Simulation summary

1. ordered Ba0.5Sr0.5Hf0.5Zr0.5O3 [F-43m]: GGA-PBEsol (remark: doubtful: the cell and its end members may not have kept one structure) excess enthalpy over a mechanical mixture of Fm-3m Ba2HfZrO6 and Fm-3m Sr2HfZrO6 2.388 meV/atom